Calculations on an O atom (bonded to 2 Ga and 1 Zn; 2.82 Å from the defect) (the higher in coupling of 2 such) at an O vacancy holding one H (charge -1; as H on metal; the missing O was bonded to 2 Ga and 1 Zn; nearest metals Ga at 1.6 Å, Zn at 1.6 Å, Ga at 1.9 Å, Zn at 3.6 Å and Ga at 3.8 Å) in a-InGaZnO$_{4}$ with HSE06 on r²SCAN geometries (remark: such values missed their lab check; a learned potential made the glass; metals trap two of the electrons, and in HSE06 such forms are almost never as stable as charge +1; includes a lasting rearrangement of the glass) yield a ¹⁷O C_Q of 5.11 MHz.